First-principles data

| compound | symmetry | case | method | result |
|---|---|---|---|---|
| Ba3Ta2O8 | I41/a | - | r²SCAN | atomic volume 15.9 Å³/atom |
| In4Te3 (tetraindium tritelluride) | Pnnm | - | r2SCAN's bands fitted to HSE06's (with spin-orbit coupling) | SOC-included HSE06 gap of the input bands 0.44 eV |
| pyrite-type MgSe2 | - | - | G₀W₀@r2SCAN | calculated minimum direct G0W0 band gap without excitonic effects 3.41 eV |
| Dy2TeS2 | Immm | - | r2SCAN, on the structure from HSE06, of the electrons alone, at long wavelengths | r2SCAN refractive index 2.484; birefringence Δn (r2SCAN) 0.323 |
| BiNiO3 (bismuth nickelate) | P21/c | (111) facet | r²SCAN | γ_surf 1.01 J m⁻² |
| ZnIn2SnO6 | R3 | - | HSE | 300 K lattice thermal conductivity (LTC) along a from the Peierls–Boltzmann equation using HSE06 6.38 W/m·K; HSE06 phonon thermal conductivity in the b direction at room temperature from Boltzmann transport theory 6.38 W/m·K; phonon thermal conductivity along c at room temperature from Boltzmann transport calculations with the HSE06 hybrid functional 5.83 W/m·K; phonon MFP at 50% of cumulative κL at room temperature from the HSE06 Boltzmann transport equation 52.2 nm; mean phonon thermal conductivity κph at room temperature for isotopically pure material (Boltzmann transport, HSE06) 6.24 W/m·K; HSE06 four-phonon scattering fraction for heat-carrying modes at room temperature 11.1 % |
| BiSc3Te2 | Cmcm | - | r2SCAN+rVV10 | atomic volume 26.1 Å³/atom |
| TaNbO4 | C2/m | - | r²SCAN | crystal density 6.90 g cm⁻³; signed distance to the hull of all other phases (positive above) 59 meV per atom; atomisation energy per atom 7.08 eV atom⁻¹ |